Calculated properties

We ran HSEsol on spinel zinc chromite and found that its high-frequency relative permittivity is 4.42.
When alpha-bismuth tantalate (at the r2SCAN geometry) is calculated with r²SCAN with independent particles and HSE06's gap, the high-frequency relative permittivity is 4.96.